{"formula": "tetragonal CuSc2AsS2", "sg": "I-4m2", "xc": "PET-OMAD-S (machine-learned potential)", "c44 [GPa]": 4.54, "Hill-averaged Poisson ratio": 0.442, "aggregate compressional wave velocity VP [km s⁻¹]": 4.750, "speed of sound (shear waves, polycrystal) [km s⁻¹]": 1.530, "elastic-constant Debye temperature TD [K]": 183.9}
{"formula": "tetragonal Zr2TiRh", "sg": "P4/mmm", "xc": "MACE-MPA-0 (machine-learned potential)", "c44 [GPa]": 39.35, "Hill-averaged Poisson ratio": 0.365, "aggregate compressional wave velocity VP [km s⁻¹]": 5.001, "speed of sound (shear waves, polycrystal) [km s⁻¹]": 2.307, "elastic-constant Debye temperature TD [K]": 290.4}
{"formula": "tetragonal KBaSeBr", "sg": "P4/mmm", "xc": "PET-OMAD-S (machine-learned potential)", "c44 [GPa]": 8.30, "Hill-averaged Poisson ratio": 0.252, "aggregate compressional wave velocity VP [km s⁻¹]": 3.342, "speed of sound (shear waves, polycrystal) [km s⁻¹]": 1.925, "elastic-constant Debye temperature TD [K]": 194.7}
{"formula": "tetragonal HfIr2Si2", "sg": "I4/mmm", "xc": "MACE-MPA-0 (machine-learned potential)", "c44 [GPa]": 58.75, "Hill-averaged Poisson ratio": 0.352, "aggregate compressional wave velocity VP [km s⁻¹]": 5.196, "speed of sound (shear waves, polycrystal) [km s⁻¹]": 2.485, "elastic-constant Debye temperature TD [K]": 333.8}